{"compound": "tungsten", "space_group": "Im-3m, No. 229", "system": "periodically ordered alloy containing 1 Rh_W per 16 W lattice sites, neutral W15Rh cell of symmetry Pm-3m, in tension along [100], other stresses relaxed", "method": "r2SCAN", "bond length d of the most stretched W–W pair at a tensile strain of 12.5% [Å]": 3.627, "bond length d of the most stretched W–W pair at a tensile strain of 13.9% [Å]": 3.667, "bond length d of the most stretched W–W pair at a tensile strain of 15% [Å]": 3.701, "bond length d of the most stretched W–W pair at a tensile strain of 16.2% [Å]": 3.715, "bond length d of the most stretched W–W pair at a tensile strain of 17.5% [Å]": 3.720}
{"compound": "amorphous Al2O3 film with TaN(001) top and bottom electrodes and 4.8 × 10¹⁴ cm⁻² of extra oxygen", "system": "Ta atom (bonded to 1 O at 1.77 Å and 5 N at 2.12 to 2.38 Å; bonded to the added O; in the electrode's outer plane) at interstitial O (2.0 Å into the amorphous Al2O3 from the electrode's outer plane) in a stack", "method": "LAK ΔSCF on r²SCAN geometries", "remark": "atoms' shifts narrowly missed their lab check; one small model of the interface; the stack has a lower, rebuilt form; includes a wider rearrangement of the stack; atoms move off their sites", "Ta 4f binding energy relative to gas-phase TaF5 (solid referenced to the Fermi level, gas to the vacuum level) [eV]": -10.80, "Ta 4f binding energy shift with respect to the average peak position within the electrode without the defect [eV]": 0.84}